| Compound | Space group | Functional | Remark | net magnetization [μ_B/atom] | measured |
|---|---|---|---|---|---|
| tetragonal MnHfF8 | #131 | r2SCAN | the magnetic order is undecided | 0.00 | - |
| cubic HfTiF6 | #225 | r2SCAN+U | - | 0.00 | - |
| TaVWCrAgAl | Amm2 | r2SCAN | - | 0.21 | - |
| cubic ZrMnAu2 | #216 | r2SCAN | - | 0.00 | - |
| Ca3MnAsF5 | P63mc | r2SCAN+U | - | 0.00 | - |
| orthorhombic Zn2CrS4 | #58 | r2SCAN+rVV10 | - | 0.29 | - |
| monoclinic Gd2SnO4 | #15 | r2SCAN+rVV10 | the magnetic order is undecided | 0.00 | - |
| cubic VCoRhSn | #216 | r2SCAN | - | 0.75 | - |
| tetragonal Y2Cu2O5 | #84 | r2SCAN+U | - | 0.00 | - |
| orthorhombic BiScSe3 | #62 | r2SCAN+rVV10 | - | 0.00 | - |
| orthorhombic MgZrSe3 | #70 | r2SCAN+rVV10 | - | 0.00 | - |
| orthorhombic YNiGaS4 | #62 | r2SCAN+rVV10 | - | 0.00 | - |
| FeCo | R-3m | r2SCAN | - | 2.37 | FeCo (ordered CsCl type, Pm-3m): saturation moment per atom = 2.5 μB (298 K, atomically ordered, approximate value) |
| KCaRu4P4 | P4/mmm | r2SCAN | - | 0.00 | - |
| rhombohedral FeAsO3 | #148 | r2SCAN+U+rVV10 | - | 0.00 | - |
| triclinic MoTcBr7 | #1 | r2SCAN+rVV10 | - | 0.00 | - |
| hexagonal Mn3Fe2Al3 | #193 | r2SCAN | - | 1.76 | - |
| orthorhombic zinc tin nitride | #33 | r2SCAN | - | 0.00 | - |
| ZnTa2N4 | P4122 | r2SCAN | - | 0.00 | - |
| monoclinic Sm4Lu2O9 | #12 | r2SCANh | 4f moments left out | 0.00 | - |
| monoclinic CoAlB3O7(OH) | #11 | r2SCAN | - | 0.00 | - |
| tetragonal SrMn4Al2Ge4 | #139 | r2SCAN | - | 0.00 | - |
| trigonal NiInC | #143 | r2SCAN | - | 0.00 | - |
| monoclinic Sr4CoN3 | #14 | r2SCAN | - | 0.00 | - |
| orthorhombic PaNiAg4 | #63 | r2SCAN | - | 0.00 | - |
| CaGe2Bi2 | R-3m | r2SCAN | - | 0.00 | - |
| rhombohedral Sc3MgPtP5 | #160 | r2SCAN+rVV10 | - | 0.00 | - |
| CuAsO3 | C2/m | r2SCAN | - | 0.00 | - |
| tetragonal CdIn2GeAs4 | #121 | r2SCAN | - | 0.00 | - |
| monoclinic MnZnSb | #11 | r2SCAN+rVV10 | - | 0.00 | - |
| orthorhombic Fr5BiH2 | #65 | r2SCAN+rVV10 | - | 0.00 | - |
| monoclinic Zn2O(CN2) | #15 | r2SCAN+rVV10 | - | 0.00 | - |